Simulation summary

Crystal	Case	Functional	Remark	Nuclear quadrupole coupling constant C_Q of ¹⁷O [MHz]
low-density non-crystalline InGaZnO4 (mass density 4.75 g/cm³)	O atom (bonded to 1 In and 2 Ga; 2.76 Å from the defect) at an O vacancy holding one H (charge -1; as H on metal; the missing O was bonded to 1 Ga and 3 Zn; nearest metals Ga at 1.7 Å, Zn at 1.8 Å, Zn at 2.1 Å, Ga at 3.7 Å and In at 3.7 Å)	HSE06 on r2SCAN geometries	such values missed their lab check; a learned potential made the glass; it may ionize in a larger cell; metals trap two of the electrons, and in HSE06 such forms are almost never as stable as charge +1	4.74